Calculated properties

crystal, symmetry, theory, B0 [GPa]
AcHO, P4/nmm, DFT (r2SCAN), 90
Co3Si, Fm-3m, DFT (r2SCAN), 226